{"formula": "AlCsSe2(110)", "sg": "Ama2, no. 40", "case": "d_slab = 8.3 Å", "xc": "r2SCAN+D4", "conduction band minimum below the vacuum level [eV]": 2.39}
{"formula": "BIr(010)", "sg": "Pnma, no. 62", "case": "d_slab = 5.7 Å", "xc": "DFT (PBEsol)", "DOS near E_F (about ±0.4 eV) [states/eV per atom]": 0.317}
{"formula": "PbBiO2F", "sg": "P21/m", "case": "neutral O vacancy (next to 1 Bi and 3 Pb), 30-atom cell", "xc": "HSE06 hybrid DFT", "calculated largest gap near E_F [eV]": 1.568, "calculated HOMO-LUMO gap [eV]": 1.227}
{"formula": "S3Ti", "sg": "P21/m, no. 11", "case": "Li_{Ti} defect, 1 in every 8 substituted", "xc": "r2SCAN meta-GGA", "remark": "doubtful: it includes the strain energy of another functional's geometry", "energy of substitution [eV]": 4.28}
{"formula": "BiSc2Te(11-20)", "sg": "R-3m, no. 166", "case": "d_slab = 4.2 Å", "xc": "PET-MAD-S 1.6 (machine-learned potential)", "γ_surf [J m⁻²]": 0.70}
{"formula": "F2O6P2Sn", "sg": "P-3, no. 147", "case": "isolated sheet, 1-layer", "xc": "HSEsol", "calculated E_g [eV]": 6.75}
{"formula": "As4BaMg2Sr2", "sg": "C2/m, no. 12", "xc": "PET-OMat-S (machine-learned potential)", "incompressibility [GPa]": 42}
{"formula": "Au3FrRb2", "sg": "P4/mmm, no. 123", "case": "Va_{Au}^× defect (next to 6 Au and 8 Rb), pure-element reservoirs, 24-atom supercell", "xc": "HSE06 hybrid DFT", "remark": "doubtful: it includes the strain energy of another functional's geometry", "formation enthalpy [eV]": 0.24}
{"formula": "Mo3Al8", "sg": "C2/m", "case": "(100) surface, 4.5 Å film", "xc": "HSEsol", "calculated E_g [eV]": 0.00}
{"formula": "Mn3O4Rb2", "sg": "P-1, no. 2", "case": "Al_{Mn} defect (site 2 of 2), 1 in every 12 substituted", "xc": "DFT (PBEsol)", "remark": "not the ground state", "net spin magnetization integrated over the cell [μB]": 54, "maximum local spin moment [μB]": 4.026}
{"formula": "CuIr2Sc3(110)", "sg": "P4/mmm, no. 123", "case": "d_slab = 8.9 Å", "xc": "DFT (PBEsol)", "DOS near E_F (about ±0.2 eV) [states/eV per atom]": 0.651}
{"formula": "Cd3Mg2S4Te(11-20)", "sg": "R3m, no. 160", "case": "d_slab = 6.3 Å", "xc": "r2SCAN+rVV10", "ionization potential [eV]": 5.94}